Computed values

HfZrO4 [Pc, No. 7], oxygen self-interstitial, polar orthorhombic phase, Hf and Zr in alternate (001) planes, charge +1, spin 1/2, about C1 symmetry, nucleus: Zr with 7 O at 2.03 to 2.28 Å, 4.57 Å from the atom with the most spin by r²SCAN on HSE06 geometries (remark: this charge is never the stable one; the isotropic part lacks core polarization; in a test radical the isotropic part was over 25% off the all-electron value) -> anisotropic component (A∥ − A_iso)/2 of the ⁹¹Zr hyperfine tensor -0.92 MHz
monoclinic ZrO2 [P21/c], vacancy of O next to a vacancy of Zr, charge -1, spin 1/2, on the O site with 3 Zr at a mean 2.09 Å, about C1 symmetry, nucleus: Zr with 7 O at 2.04 to 2.28 Å, 4.55 Å from the atom with the most spin by PBEsol on HSE06 geometries (remark: this charge is never the stable one; the isotropic part lacks core polarization) -> anisotropic component (A∥ − A_iso)/2 of the ⁹¹Zr hyperfine tensor -0.54 MHz